Simulation summary

Calculations on the bound N–vacancy pair, with the vacancy on the C site, in W₂C (ditungsten carbide) (space group P3̄1m) (most stable of the nonequivalent C vacancy sites, N neighboring 6 W) with r2SCAN (remark: not checked against measurements; the lowest interstitial has a host atom off its site, which may take a high barrier to reach; in the undisturbed crystal it would dissolve less, bind to vacancies more strongly and perhaps move faster; includes the vacancy's move to another kind of site) yield a vacancy trapping energy of interstitial nitrogen neglecting zero-point energy (positive when trapping is favorable) of 1.14 eV and an E_b of interstitial N to the vacancy (with ZPE, E_b > 0 for attraction) of 1.13 eV.